First-principles data

At the r2SCAN meta-GGA level, the C-on-Si substitutional center near the interface of SiO2 with the polar basal planes of 4H-SiC (1.4 Å into the 4H-SiC from its (000-1) carbon-face interface with SiO2 (interface 2)) (remark: one site in one model; one charge is only metastable; the same calculation in HSE06 missed its lab check) shows a (+1/0) charge transition level above the VBM of 4H-SiC of -0.28 eV and a (0/-1) charge transition level above the VBM of 4H-SiC of 3.00 eV.